Simulation summary

RbAgI₂ [I-4m2], (1 0 0) face, slab thickness = 9.0 Å
functional: HSE
ionization potential (IP): 5.99 eV

CdZn₄SeTe₄ [R3m], (11-20) face, slab thickness = 4.3 Å
functional: LDA
ionization potential (IP): 5.64 eV